DFT results

Within r²SCAN molecular dynamics, the recoil ejection of NH3 from the surface of initially clean TiN(100) with 16.8 H atoms added per nm² (NH₃ with 1 N-Ti bond to the surface given 1.636 eV of translational energy straight out along the normal, its N starting 0.49 Å under the highest atom, single run in a 0.71 nm² cell at 0 K) (remark: may be off, as the trajectory didn't conserve energy well) is found to have a kinetic energy of NH₃ along the surface normal at t = 13.3 fs of 1.15 eV, a kinetic energy of NH₃ along the surface normal at t = 28.3 fs of 0.67 eV, a kinetic energy of NH₃ along the surface normal at t = 49.3 fs of 0.38 eV, a kinetic energy of NH₃ along the surface normal at t = 76.3 fs of 0.26 eV and a kinetic energy of NH₃ along the surface normal at t = 106.3 fs of 0.23 eV.